Simulation summary

OH-terminated anatase TiO$_2$(001) (4.7 terminal OH nm⁻²), surface Ti atom (bonded to 6 O; 1.5 Å below the adsorbate-free surface's top heavy atom) beside reacted SiH2I2 (split into H2ISi (on O) and I (on Ti)), θ = 0.78 nm⁻² by r2SCAN ΔSCF on r2SCAN+rVV10 geometries (remark: its lab check passed, but had no case like this; the real surface's full reconstruction is left out; its calibration, in a metal, may not carry over; other products may be lower; less sure, as electrons probably drifted into a level that the hole pulls down; less sure for a transition metal in a compound) → BE(Ti 2p3/2) relative to E$_{vac}$ of the surface prior to adsorption (single-line experimental calibration) 462.89 eV
pristine Ti(0001), surface Ti atom (bonded to 9 Ti, and to O and C of the adsorbate; level with the adsorbate-free surface's top heavy atom; one of 3 alike) beside reacted acetic acid (split into C2H3O (on Ti) and OH (on Ti)), θ = 0.84 nm⁻² by r2SCAN ΔSCF on r2SCAN+rVV10 geometries (remark: its lab check passed, but had no case like this; other products may be lower) → Ti 2p3/2 binding energy (referenced to the Fermi level, calibrated to one measured line) 453.71 eV, Ti 2p3/2 core-level shift with respect to the substrate line -0.02 eV, ΔBE_initial(Ti 2p3/2) vs. substrate peak 0.06 eV, ΔBE_final(Ti 2p3/2) vs. substrate peak -0.08 eV
clean (001)-oriented C54 TiSi$_2$ surface, surface Ti atom (bonded to 6 Si, and to C of the adsorbate; 0.1 Å below the adsorbate-free surface's top heavy atom; one of 2 alike) beside reacted CF (split into C (on Si and Ti) and F (on Ti)), θ = 0.64 nm⁻² by PBEsol ΔSCF on r2SCAN+rVV10 geometries (remark: its lab check passed, but had no case like this; the thin slab distorts; the surface is metastable, as it has a lower form; its calibration, in a metal, may not carry over; other products may be lower) → Ti 2p3/2 binding energy (referenced to the Fermi level, calibrated to one measured line) 453.81 eV